First-principles data

NbNi₄ (space group Imma, orthorhombic), (0 0 1) facet, d_slab = 18.3 Å / DFT-PBEsol / specific surface energy 2.6 J m⁻²
GaAlB2P4 (space group Cm), (010) surface, 5.2 Å film / DFT-HSE06 (remark: doubtful: it includes the strain energy of another functional's geometry) / specific surface energy 1.1 J m⁻²
Fe₅Ir (space group Cmmm, orthorhombic), (1 0 0) facet, d_slab = 6.1 Å / DFT-PBEsol / specific surface energy 2.8 J m⁻²
perovskite SrIrO3 (space group Pnma), (100) surface, 8.4 Å film / PET-OMat-S (machine-learned potential) (remark: doubtful: the cells may differ in a second way, such as a distortion that only some of them made, so their differences needn't come from the stated change) / specific surface energy 1.1 J m⁻²
Sc₅IrZn₄ (space group P4/mmm, tetragonal), (1 1 0) facet, d_slab = 9.3 Å / DFT-PBEsol / specific surface energy 1.5 J m⁻²
TiAlN (space group I4̄m2, tetragonal), (1 0 0) facet, d_slab = 8.3 Å / HSEsol (remark: doubtful: it includes the strain energy of another functional's geometry) / specific surface energy 1.3 J m⁻²
BaCaZn (space group P4/nmm, tetragonal), (1 1 0) facet, d_slab = 5.4 Å / r2SCAN+SOC (remark: doubtful: it includes the strain energy of another functional's geometry) / specific surface energy 0.5 J m⁻²
TiTaMoRh (space group F4̄3m, cubic), (1 1 0) facet, d_slab = 11.1 Å / optB88-vdW (remark: doubtful: it includes the strain energy of another functional's geometry) / specific surface energy 2.7 J m⁻²